First-principles data

According to r2SCAN, tetragonal ZnGa2GeP4 (I-42m) (temperature: 300) has a c-axis lattice thermal conductivity at room temperature from the Boltzmann transport equation with r2SCAN of 57.10 W m-1 K-1.